First-principles data

With r2SCAN, we obtain for Si at the bcc W Σ19(116)[1-10] STGB (1.62 solute atoms per nm²) (remark: this method missed its lab check) a minimum segregation energy over all sites, relative to the most stable bulk W site (negative if bound) of -2.26 eV.